Computed values

α-cristobalite SiO2(101) slab terminated by 4.9 single Si–OH groups per nm² of surface, etch step (*CH2)2(*O)SiF + HF(g) + H2O(g) → (*CH2)2SiF2 + *OH + H2O(g) (HF breaking the Si-O back bond, with H2O as the proton's relay; CH2 in place of two of the site's O neighbours), 1.63 nm² cell / RPBE//r2SCAN+rVV10 (remark: not checked against measurements) / E_coads (both molecules before reaction, negative when bound) -0.80 eV / energy of the separated products relative to the separated reactants 0.23 eV / reaction energy E_rxn (separated reactants to separated products, best of the sites sampled) 0.22 eV / reaction energy before product desorption (relative to isolated reactants) -0.06 eV